Calculated properties

At the r²SCAN level, the (10-1) surface of V4As3 in C2/m (ending in As over V and VAs) shows a magnetization integrated within the sphere around each topmost V atom of 1.88 Bohr magnetons.

At the r²SCAN level, the (001) surface of triclinic Ce3CI5 in P-1, triclinic (top layer I, then I and I) shows a magnetization integrated within the sphere around each topmost Ce atom of 1.16 Bohr magnetons.

At the r²SCAN level, the (010) surface of monoclinic Sr2Ag(AsO4)2 in C2/m, monoclinic (top layer half a layer of O, then Sr2AgAs2O4) shows a magnetization integrated within the sphere around each topmost Ag atom of 0.00 Bohr magnetons.

According to r²SCAN+U+rVV10, the (001) surface of tetragonal MoO(PO4) in P4/n, tetragonal (top layer O, then Mo and 4 O) has a magnetization integrated within the sphere around each topmost Mo atom of 0.41 Bohr magnetons.

According to r²SCAN+U, the (010) surface of orthorhombic MnHfSb2O8 in Cmmm, orthorhombic (top layer 2 O, then MnHfSb2O4) has a magnetization integrated within the sphere around each topmost Mn atom of 4.19 Bohr magnetons.

According to r²SCAN+U, the (100) surface of cubic Ba2CoWO6 in Fm-3m, cubic (top layer half a layer of Ba, then O) has a magnetization integrated within the sphere around each topmost Co atom of 2.54 Bohr magnetons.

At the r²SCAN level, the (110) surface of cubic Cu6MgO8 in Fm-3m, cubic (top layer half a layer of O, then half a layer of Cu, half a layer of O and Cu2MgO4) shows a magnetization integrated within the sphere around each topmost Cu atom of 0.50 Bohr magnetons.

At the r²SCAN+rVV10 level, the (010) surface of orthorhombic BaGdAuSe3 in Cmcm, orthorhombic (top layer half a layer of Ba, then 2 Se) shows a magnetization integrated within the sphere around each topmost Gd atom of 6.98 Bohr magnetons.

At the r²SCAN level, the (001) surface of monoclinic MgRuO4 in P2/c, monoclinic (top layer half a layer of O, then half a layer of O, O, MgRu, O, O, O and O) shows a magnetization integrated within the sphere around each topmost Ru atom of 0.60 Bohr magnetons.

At the r²SCAN level, the (100) surface of orthorhombic YCo2AsN in Cmcm, orthorhombic (top layer YCo2AsN, then YCo2AsN) shows a magnetization integrated within the sphere around each topmost Co atom of 1.37 Bohr magnetons.

According to r²SCAN+U, the (110) surface of tetragonal MgV2O4 in I4_1/a, tetragonal (top layer half a layer of Mg, then V2O4, pattern: 1 of 2 that end so) has a magnetization integrated within the sphere around each topmost V atom of 1.46 Bohr magnetons.

According to r²SCAN, the (100) surface of NbFeAs in Pnma (ending in Nb over Fe) has a magnetization integrated within the sphere around each topmost Fe atom of 2.66 Bohr magnetons.

At the r²SCAN level, the (100) surface of tetragonal Mo2MnB2 in P4/mbm, tetragonal (top layer half a layer of Mn, then B) shows a magnetization integrated within the sphere around each topmost Mn atom of 4.00 Bohr magnetons.

At the r²SCAN+rVV10 level, the (11-1) surface of triclinic C14H26Cu2N4O10 in P-1, triclinic (top layer H (out of HO), then O (out of HO) and H2O) shows a magnetization integrated within the sphere around each topmost Cu atom of 0.66 Bohr magnetons.

According to r²SCAN, the (110) surface of monoclinic GdBiO4 in C2/c, monoclinic (top layer O, then Bi) has a magnetization integrated within the sphere around each topmost Gd atom of 6.85 Bohr magnetons.

According to r²SCAN, the (11-20) surface of rhombohedral Mn2GaCr3Se8 in R-3m, rhombohedral (top layer half a layer of Se, then half a layer of Cr, half a layer of Se and Mn2GaCrSe4) has a magnetization integrated within the sphere around each topmost Cr atom of 3.00 Bohr magnetons and a magnetization integrated within the sphere around each topmost Mn atom of 4.20 Bohr magnetons.

According to r²SCAN, the (110) surface of cubic BaScO3 in Pm-3m, cubic (top layer half a layer of O, then BaScO) has a magnetization integrated within the sphere around each topmost O atom of 0.76 Bohr magnetons.

At the r²SCAN level, the (100) surface of monoclinic Cr5Se8 in C2/m, monoclinic (top layer half a layer of Cr, then Se) shows a magnetization integrated within the sphere around each topmost Cr atom of 2.99 Bohr magnetons.

According to r²SCAN, the (110) surface of cubic EuF2 (top layer half a layer of EuF2, then EuF2) has a magnetization integrated within the sphere around each topmost Eu atom of 6.74 Bohr magnetons.

According to r²SCAN, the (001) surface of tetragonal Ca2NiN2 in I4/mmm, tetragonal (top layer Ca, then N) has a magnetization integrated within the sphere around each topmost Ni atom of 1.10 Bohr magnetons.

According to r²SCAN, the (20-1) surface of monoclinic V5Te4 in C2/m, monoclinic (top layer Te, then V) has a magnetization integrated within the sphere around each topmost V atom of 1.85 Bohr magnetons.

At the r²SCAN+U level, the (011) surface of BaMn2O3 in Immm (ending in half a plane of Ba over O) shows a magnetization integrated within the sphere around each topmost Mn atom of 3.94 Bohr magnetons.

At the r²SCAN level, the (010) surface of orthorhombic Mn3Al2B2 in Cmmm, orthorhombic (top layer half a layer of Mn, then Al) shows a magnetization integrated within the sphere around each topmost Mn atom of 3.87 Bohr magnetons.

At the r²SCAN level, the (010) surface of monoclinic Ni5Pt in C2/m, monoclinic (top layer 2 Ni, then NiPt) shows a magnetization integrated within the sphere around each topmost Ni atom of 0.96 Bohr magnetons and a magnetization integrated within the sphere around each topmost Pt atom of 0.32 Bohr magnetons.